crystal & symmetry & system & theory & remark & log10 of the solubility in B atoms per host atom (800 °C) \\
\hline
hexagonal Zr & P63/mmc & B bound to a monovacancy, vacancies in equilibrium, under 1 bar each of B2H6 and H2, if no compound forms & PBEsol on rescaled r2SCAN geometries & not checked against measurements; a site further from the vacancy may bind it more; beyond the dilute limit, so only a formal value & -1.6 \\